DFT results

PbZrSe3 (Pm-3m) | SCAN+rVV10 | formation enthalpy -0.8 eV per atom